[transition-state theory on r2SCAN+rVV10] Si(111) with every top Si atom bearing a single F, etch step (*Si)3Si• + COF2(g) → (*Si)3SiF + COF(g) (the dangling bond taking F from COF2), simulation cell with a 1.15 nm² cross-section parallel to the surface (remark: this method missed its lab check on barriers; semilocal DFT tends to lower or remove radicals' barriers): log10 of the rate of crossing the barrier in s⁻¹ (from the gas at 1 Torr, per free site, 25 °C) = -12.7, log10 of the rate of crossing the barrier in s⁻¹ (from the gas at 1 Torr, per free site, 250 °C) = -5.9, log10 of the rate of crossing the barrier in s⁻¹ (from the gas at 1 Torr, per free site, 600 °C) = -2.0, log10 of the rate constant of crossing the barrier in s⁻¹ (from the adsorbed state, 25 °C) = -6.5, log10 of the rate constant of crossing the barrier in s⁻¹ (from the adsorbed state, 250 °C) = 2.0, log10 of the rate constant of crossing the barrier in s⁻¹ (from the adsorbed state, 600 °C) = 6.5
[harmonic transition-state theory on RPBE//rev-vdW-DF2] reaction Rh(C2H4)2(Cp)* → Rh(cyclo[CCHCHCHCH])(C2H4)2* + H* on Rh(111) precovered with 1.3 (Cp) per nm², 1.57 nm² of surface per periodic cell (remark: may be too fast, as any rise to the separated fragments isn't counted; the reactant is unbound in this method, so this means little): log10 of the forward rate constant in s⁻¹ (200 °C) = 8.4, log10 of the forward rate constant in s⁻¹ (300 °C) = 9.2, log10 of the forward rate constant in s⁻¹ (400 °C) = 9.8
[r2SCAN+rVV10] a free-standing (011) film of 8 cation layers cut from polar orthorhombic (Pca21) Hf0.5Zr0.5O2, polar axis c, Hf and Zr in alternate planes, 1×2 cell, with 1 × (F⁻ added on the positive face and O replaced by F on the negative face) per 75 Å² cell (remark: not checked against measurements): effective coordination number in cation layer 7 (counted from the polarization's positive face) = 6.4, effective coordination number in cation layer 8 (counted from the polarization's positive face) = 5.2
[ωB97M-V//ωB97X-D3(BJ)] gaseous P(NMe2), name: (dimethylamido)phosphorus: P 3p share of the orbital emptied by vertical ionization = 95 %, root-mean-square radius of the orbital emptied by vertical ionization = 1.6 Å
[r2SCAN ΔSCF on HSE06 geometries] a-Al2O3-coated a-InGa3Zn2O8, O atom (bonded to 1 Ga at 1.88 Å, 1 Zn at 1.99 Å and 1 In at 2.17 Å; 4.3 Å into the amorphous InGa3Zn2O8 from the interface) in a stack (remark: atoms' shifts narrowly missed their lab check; one small model of the interface): core-level O 1s binding-energy shift (relative to the mean line inside the amorphous InGa3Zn2O8) = -0.44 eV
[transition-state theory on r2SCAN on r2SCAN+rVV10 geometries] densified amorphous SiO2, one triplet O2 molecule (remark: not checked against measurements; the glass is a bond-switching model; the search can miss sites where the gas takes an electron or reacts; uncertain by an order of magnitude or more; a real film may be far more permeable; in some cells a lower path may be missing): log10 of the permeability in mol/(m s Pa) (dilute gas, 25 °C, median over 5 cells) = -47.1, log10 of the permeability in mol/(m s Pa) (dilute gas, 200 °C, median over 5 cells) = -35.5, log10 of the permeability in mol/(m s Pa) (dilute gas, 400 °C, median over 5 cells) = -29.6, log10 of the permeability in mol/(m s Pa) (dilute gas, 900 °C, median over 5 cells) = -23.5
[rev-vdW-DF2] ε-TaN(10-11) surface reaction Ta(NH2)F2(ad) + H(ad) → Ta(NH2)F(ad) + HF(ad) (N termination) (remark: freeing the products takes more than this barrier; a reactant or product has no intact minimum): Ta-F distance in the transition state (breaking bond) = 3.22 Å, F-H distance in the transition state (forming bond) = 1.01 Å, magnitude of the transition state's imaginary frequency (rigid slab) = 82 cm-1, net Bader charge on the adsorbate in the transition state = 0.43 e, zero-point correction to the forward barrier = 0.02 eV
[optB88-vdW//rev-vdW-DF2] CH3N adsorbed on Co/Si-terminated CoSi(100) (remark: the same calculation in rev-vdW-DF2 missed its lab check): formation energy (against CH4(g), NH3(g) and H2(g)) = 0.50 eV